ScCu$_2$Si$_2$ [I4/mmm, No. 139], Si 2p, reference: silicon, in space group 227
functional: r²SCAN
core-electron binding energy (CEBE) measured from the Fermi level: 98.78 eV
binding energy shift ΔE$_B$: -0.01 eV
initial-state component of the XPS chemical shift: 0.30 eV
core-hole screening contribution to the binding energy shift: -0.31 eV